Calculated properties

At the HISS level, Zr2Sn(1 0 1) surface (I4/mcm, no. 140) (8.7 Å thick film) shows a density of states N(E) averaged over approximately E_F ± 0.2 eV of 0.488 states/eV per atom. According to DFT-PBEsol, La5Sn2O12 (C2/m, no. 12) has a lattice constant a of 13.01 Å, a unit cell dimension b of 6.182 Å and a cell length c of 7.700 Å. According to r2SCAN+SOC, YCu2As2(11-20) surface (P-3m1, no. 164) (6.0 Å thick film) has a density of states N(E) averaged over approximately E_F ± 0.2 eV of 0.651 states/eV per atom. At the DFT (LDA) level, a neutral P monovacancy in YCo2P2 (P-3m1, no. 164) (simulation box of 30 atoms) shows a density of states N(E) averaged over approximately E_F ± 0.4 eV of 0.736 states/eV per atom. At the AM05 level, SrMg2PtSi (I4mm, no. 107) shows a density of states N(E) averaged over approximately E_F ± 0.4 eV of 0.438 states/eV per atom. According to r2SCAN+SOC, Cs2HgF6 (Fm-3m, no. 225) (remark: doubtful: the cells may be in different spin or electronic states, so their differences needn't come from the stated change) has a density of states N(E) averaged over approximately E_F ± 0.2 eV of 1.131 states/eV per atom. At the DFT-PBEsol level, Pt substituting for Ni in TaNbNi (Fmmm) (1 in 12) shows a density of states N(E) averaged over approximately E_F ± 0.4 eV of 0.969 states/eV per atom. At the MACE-MPA-0 (machine-learned potential) level, Ir2Cu3 (R-3m, no. 166) shows a wavenumber of the lowest-lying optical phonon at the Brillouin zone centre (negative if imaginary) of 62.85 cm-1. According to DFT-PBEsol, Li6TaNbO8 (Pm, no. 6) has a Hill shear modulus of 22.47 GPa, a Young's modulus E in the Hill approximation of 59.15 GPa, a highest Gamma-point phonon wavenumber of the calculated cell of 831.5 cm-1, an enthalpy of mixing ΔH_mix from the Pmn21 end members Li3NbO4 and Li3TaO4 of -0.001 meV atom⁻¹, a Poisson's ratio (Voigt–Reuss–Hill average) of 0.316 and a longitudinal acoustic velocity (polycrystalline average) of 4.495 km/s. According to DFT-PBEsol, MnP-type zirconium monotelluride(1 1 0) surface (10.0 Å thick film) has a density of states N(E) averaged over approximately E_F ± 0.2 eV of 0.870 states/eV per atom. At the DFT-r2SCAN level, a neutral Zr monovacancy (site 1 of 3) in Hf3Zr3C2N4 (P3m1, no. 156) (simulation box of 36 atoms) shows a mean radial displacement of the defect's first coordination shell (positive outward) of 0.109 Å and a max. displacement of host atoms of 0.131 Å. At the DFT-PBEsol level, a neutral Cs vacancy in CsMnAs (P4/nmm) (24-atom cell) shows a net spin magnetic moment per cell of 0.000 Bohr magnetons and a largest local magnetic moment (spin contribution) of 3.262 Bohr magnetons. At the HSEsol level, a (11-20) thin film of Ca2LaAg2Ge2 (approximately 11 Å thick, indexed in the ordered unit cell, with Li on the outermost Ag sites) shows a density of states N(E) averaged over approximately E_F ± 0.2 eV of 0.350 states/eV per atom. At the r2SCAN-L level, Ti substituting for V (next to 1 Al, 7 Cr and 6 V) in V6Cr5Al (C2/m) (1 in 12) shows a density of states N(E) averaged over approximately E_F ± 0.4 eV of 0.995 states/eV per atom. At the DFT-PBEsol level, the (100) surface of B5P2AsSb2 (C2) (11.5 Å film) shows an ionization potential of 4.81 eV. At the DFT-PBEsol level, CoNiGe (P-62m, no. 189) shows a density of states N(E) averaged over approximately E_F ± 0.2 eV of 1.048 states/eV per atom. At the HSE06+D3(BJ) level, In2Ga6AsSe7 (P1, no. 1) (dopants close together) (remark: doubtful: it includes the strain energy of another functional's geometry) shows a pair interaction energy E_int (negative values indicate attraction) of -0.877 eV. At the DFT-HSE06 level, CaLa4N4(1 0 1) surface (I4/m, no. 87) (8.9 Å thick film) shows a density of states N(E) averaged over approximately E_F ± 0.2 eV of 0.519 states/eV per atom. According to SevenNet-0 (machine-learned potential), Hf3PdCu2Zn3 (P-62m) has a mean atomic volume of 16.5 Å³/atom. According to DFT-HSE06, Ga3AlN2P2 (R3m, no. 160) (remark: doubtful: it includes the strain energy of another functional's geometry) has an enthalpy of formation of -0.33 eV/atom. According to DFT-PBEsol, Y2Cr2C3(0 1 0) surface (C2/m, no. 12) (5.0 Å thick film) has a surface energy per unit area of 2.38 J/m^2. According to DFT-HSE06, Mg2Sc3Ag (P4/mmm, no. 123) has a density of states N(E) averaged over approximately E_F ± 0.4 eV of 0.662 states/eV per atom, a Hill shear modulus of 38.55 GPa, a Young's modulus E in the Hill approximation of 95.23 GPa, a stiffness matrix element C11 of 95.53 GPa, a stiffness matrix element C12 of 44.75 GPa and a stiffness matrix element C13 of 46.37 GPa. According to DFT-PBEsol, Cd substituting for Ag in Zr2AgIn (P4/mmm) (1 in 8) has a density of states N(E) averaged over approximately E_F ± 0.4 eV of 0.791 states/eV per atom. According to DFT-PBEsol, the (010) surface of Fe5Si (Cmmm) (17.7 Å film) has an electron work function of 5.19 eV.